First-principles data

Task: estimate the HSE06 result for Si-site Cr in 3C-carborundum (3C polytype, charge +1, spin 1/2, about D2d symmetry, nucleus: Cr with 4 C at 1.89 to 1.90 Å, part of the defect and with the most spin) (remark: transition-metal guests' couplings missed their lab check; the orbital term is left out, and may be large).
Answer: ⁵³Cr hyperfine tensor eigenvalue with the smallest absolute value -7.22 MHz, intermediate-magnitude principal value of the ⁵³Cr hyperfine tensor -7.22 MHz, ⁵³Cr hyperfine tensor eigenvalue with the largest absolute value 63.4 MHz and core-electron part of the ⁵³Cr isotropic HFCC 70.2 MHz